At the optB88-vdW//rev-vdW-DF2 level, cyclo[CCHCHCHCH] adsorbed on Si-terminated PtSi(011) (axes b < a < c) precovered with 15.8 Si per nm² (lateral cell area: 1.58 nm²) (remark: the same calculation in rev-vdW-DF2 missed its lab check on clean surfaces; the surface itself rearranges; the search may have missed a lower arrangement of the layer) shows an energy of formation from CH₄(g) and H₂(g) of 4.99 eV and an adsorption energy relative to that on the clean surface (positive = destabilized) of -0.30 eV.

According to harmonic transition-state theory on optB88-vdW//rev-vdW-DF2, the reaction Al(hfac)I* → Al(hfac)* + I* on Al/Cu-terminated η2-CuAl(001) (axes b < c < a) (hfac: hexafluoroacetylacetonate) (remark: the same calculation in rev-vdW-DF2 missed its lab check on barriers) has a log10(k1/s⁻¹), forward step, T = 200 °C of 8.1, a log10(k1/s⁻¹), forward step, T = 300 °C of 8.9, a log10(k1/s⁻¹), forward step, T = 400 °C of 9.4 and a common logarithm of the rate constant of the back reaction in s⁻¹ per site, at 300 °C and unit coverages of 10.9.